DFT results

* MoW2S6 (Cm, No. 8): GFN1-xTB (tight binding) formation energy referenced to the R3m phases of MoS2 and WS2 -22.06 meV/atom